Computed values

According to mBEEF, SrLa2SnO6 [R3, #146] (R3 order with 40% unlike pairs) (remark: doubtful: it includes the strain energy of another functional's geometry) has a relative energy taking the R3 atomic ordering with 71% unlike-species pairs as zero of 14.52 meV atom⁻¹.
According to HSE12s, LiBi2NbO6 [R3, #146] (R3 order with 50% unlike pairs) (remark: doubtful: it includes the strain energy of another functional's geometry) has a relative energy taking the R3 atomic ordering with 71% unlike-species pairs as zero of 24.45 meV atom⁻¹.